DFT results

Q: What does PBEsol on r²SCAN+rVV10 geometries give for Zr-doped BaTiO₃ perovskite (3 Zr replacing Ti per 8 f.u.) (one quasirandom supercell, relaxed to zero stress, Cm, pseudocubic axes chosen so that a ≤ b ≤ c) (remark: not checked against measurements)?
A: The mean Ti Born charge Z* parallel to a is 6.01 e, the site-averaged b-axis Born effective charge of titanium is 5.58 e, the mean Z*cc(Ti) is 5.58 e, the mean O Born charge Z* parallel to a is -2.99 e, the site-averaged b-axis Born effective charge of oxygen is -2.89 e and the mean Z*cc(O) is -2.89 e.

Task: estimate the HSE06 on r²SCAN+rVV10 geometries result for Ba-substituted polar orthorhombic ZrO₂ with Ba on 3.12% of cation sites and 1.56% of the O sites vacant to compensate it (epitaxially strained to the (001) plane of the polar phase at +2% biaxial strain, in its own lowest-energy orientation, single Zr₃₁BaO₆₃ SQS) (remark: not checked against measurements).
Answer: computed VBM–CBM gap (counting any defect levels) 5.29 eV

Q: What does r²SCAN+rVV10 give for perovskite-phase CaTiO₃ with 2 lanthanum substituted for calcium and 1 calcium vacancy for every 8 formula units (lowest arrangement found, stress-free, space group Pmm2, pseudocubic axes a ≤ b ≤ c) (remark: not checked against measurements; the perovskite cell's tilts and polarity may come from its cation order)?
A: The average inter-octahedral bond angle at the shared anions is 156.1 deg.

Task: estimate the PBE0-D3(BJ)/SMD//B3LYP-D4 result for the aqueous cleavage of the Si-N bond of Si(OH)3-N(SiH3)2 (a cluster model of silicon nitride) by two HF (3 further explicit waters, etchant at 1 mol/L, its parts already together, associative path) (remark: this method missed its lab check).
Answer: ΔG of the reactant complex vs. separated reactants (25 °C) 23.8 kJ mol⁻¹, Gibbs free energy of the first transition state (Si-F bond formation) relative to the separated reactants at 25 °C 66.8 kJ mol⁻¹, relative Gibbs energy of intermediate 1 (adduct, 25 °C, separated reactants = 0) 39.7 kJ mol⁻¹, relative Gibbs energy of the adduct INT2 (25 °C, separated reactants as zero) 29.6 kJ mol⁻¹, G_rel of the 3rd TS (H transfer, T = 25 °C, zero at separated reactants) 56.7 kJ mol⁻¹ and relative Gibbs energy of intermediate 3 (adduct, 25 °C, separated reactants = 0) 44.0 kJ mol⁻¹

Task: estimate the spin-polarized r²SCAN+rVV10 on geometries relaxed without spin result for a shorted capacitor of wurtzite Al0.67Sc0.33N (0001) between Pt(111) electrodes (8 cation planes thick, ordered alloy with zigzag chains of the rarer cation, fcc Pt strained to fit the film, abrupt single-domain model, with Mg in place of all the outermost cations at its top interface, polarized away from the top interface) (remark: the same calculation in HSE06 missed its lab check).
Answer: electron barrier height for polarization directed away from the interface 2.17 eV, electron injection barrier at the electrode to which the polarization points 2.11 eV, hole injection barrier at the electrode from which the polarization points away 1.10 eV and hole Schottky barrier height with polarization pointing toward the interface 1.16 eV

Q: What does BEEF-vdW on rev-vdW-DF2 geometries give for an ordered monolayer of the phosphonic acid C8H19O3P (R-PO(OH)2 → RPO3H* + H*, R = octyl, H* on a surface anion) on bare m-WO₃(001) surface (3.69 molecules per square nanometre, with 2 in the computational cell) (remark: not checked against measurements; protons moved, so the layer isn't quite the equation's product)?
A: The average reaction energy per adsorbate (uncoated surface and gas as reference, negative = favourable) is -1.79 eV.

Task: estimate the rev-vdW-DF2//r²SCAN+rVV10 result for ClF₃ on α-cristobalite SiO₂(101) with 4.9 Si-CH₃/nm² (coverage 0.61 per nm², reacted: split into FCl (unbound), CH3F (with CH3 from the surface, unbound) and F (on Si), 2 Cl-F bonds opened) (remark: not checked against measurements; other products may be lower).
Answer: E_ads for reactive adsorption from the gas phase (negative if exothermic) -4.54 eV

Q: What does HSE06 on r²SCAN geometries give for an O atom (bonded to 2 In and 2 Ga; 2.83 Å from the defect) at an O vacancy holding two H (charge 0; as two H on metals; the missing O was bonded to 1 In, 1 Ga and 2 Zn; nearest metals Zn at 2.0 Å, Zn at 2.0 Å, Ga at 2.5 Å, In at 2.8 Å and Zn at 3.1 Å) in amorphous In-Ga-Zn oxide (In:Ga:Zn = 2:1:2) (remark: such values missed their lab check; a learned potential made the glass; includes a lasting rearrangement of the glass)?
A: The ¹⁷O quadrupolar coupling constant C_Q is -2.56 MHz.